crystal & symmetry & system & method & result \\
\hline
CuMgP$_{4}$O$_{12}$ & No. 15 & at 300 K & DFT-r2SCAN & 90% thermal conductivity accumulation frequency at 100 nm grain size 272 1/cm \\
Na2Si2O5 & Pbcn & at 300 K & DFT-r2SCAN & 50% thermal conductivity accumulation frequency at 100 nm grain size 89 1/cm \\
Ca$_{2}$Mg(CO$_{3}$)$_{3}$ & No. 159 & at 300 K & DFT-r2SCAN & 90% thermal conductivity accumulation frequency at 100 nm grain size 211 1/cm \\
α-CdSO₄ & - & at a temperature of 300 K & DFT-r2SCAN & 90% thermal conductivity accumulation frequency at 100 nm grain size 158 1/cm \\
MgSe$_{2}$O$_{7}$ & No. 2 & at 300 K & DFT-r2SCAN & 90% thermal conductivity accumulation frequency at 100 nm grain size 260 1/cm \\
Ni$_{3}$Se$_{4}$O$_{10}$Cl$_{2}$ & No. 12 & at 300 K & r2SCAN+U & 90% thermal conductivity accumulation frequency at 100 nm grain size 298 1/cm \\
BaH$_{2}$SiP$_{4}$O$_{14}$ & No. 2 & at 600 K & DFT-r2SCAN & 50% thermal conductivity accumulation frequency at 100 nm grain size 115 1/cm \\
CaCoSi$_{4}$O$_{10}$ & No. 68 & at 300 K & r2SCAN+U & 50% thermal conductivity accumulation frequency at 100 nm grain size 125 1/cm; 90% thermal conductivity accumulation frequency at 100 nm grain size 525 1/cm \\